[one-shot HSE06 on r2SCAN+rVV10 orbitals and geometries] free-standing ZrO2 slab (parent phase: monoclinic P21/c, orientation: (001), cation layers: 6), HCl adsorbed on both faces, 1 per 27 Å² on each (remark: this method missed its lab check; sensitive to the arrangement of H; the k-mesh can miss a band edge): bulk-referenced IP of the surface with the higher vacuum energy = 8.39 eV, IP (bulk VBM, lower-vacuum-level side) = 8.35 eV
[r2SCAN+rVV10] free-standing (112) slab of tetragonal (P42/nmc) HfO2 with 8 cation layers, O exchanged for NH on both surfaces at 3 per 36 Å² each, indexed to lattice parameters 3.6, 3.6 and 5.2 Å (remark: not checked against measurements; sensitive to the arrangement of H; the k-mesh can miss a band edge): ionization energy averaged over both surfaces = 4.62 eV, electron affinity E_vac − E_C (avg. of both sides) = 1.00 eV, computed electronic band gap (counting any surface states) = 3.61 eV
[r2SCAN+rVV10] substrate-free film of 5 cation layers cut parallel to (001) from crystalline TiO2 of the α-PbO2 structure type (Pbcn), hkl relative to a 4.5 Å × 5.5 Å × 4.9 Å cell, unpassivated (remark: the same calculation in HSE06 missed its lab check; the k-mesh can miss a band edge): bulk-referenced ionization potential (average of the two surfaces) = 7.33 eV
[r2SCAN+rVV10] a free-standing (110) film of 7 cation layers cut from zinc blende (F-43m) GaN, indexed on a 4.5 × 4.5 × 4.5 Å cell, bare (remark: not checked against measurements; the k-mesh can miss a band edge): ionization energy averaged over both surfaces = 6.02 eV, electron affinity E_vac − E_C (avg. of both sides) = 4.10 eV, computed electronic band gap (counting any surface states) = 1.92 eV
[HSE06 on r2SCAN+rVV10 geometries] freestanding Hf0.5Zr0.5O2 membrane with (101) faces and 4 cation layers, derived from the polar oIII polymorph (Pca2_1), polarization along c, alternating Hf and Zr planes, 1 F⁻ adsorbed on the positive surface and as many O replaced by F on the negative surface per 37 Å² cell (remark: this method missed its lab check; the k-mesh can miss a band edge): IE from the bulk valence band edge (P⁺ face) = 7.94 eV, ionisation potential from the bulk valence band maximum at the negatively polarised face = 8.90 eV
[one-shot HSE06 on r2SCAN+rVV10 orbitals and geometries] free-standing α-Al2O3 in the corundum structure (R-3c, (01-12) slab, thickness = 8 cation layers), reference cell for hkl: 4.8 × 4.8 × 13.0 Å, adsorbate loading per face: 2 H2O per 24 Å² (remark: not checked against measurements; sensitive to the arrangement of H; the k-mesh can miss a band edge): ionization energy averaged over both surfaces = 7.57 eV, electron affinity E_vac − E_C (avg. of both sides) = 0.70 eV, computed electronic band gap (counting any surface states) = 6.87 eV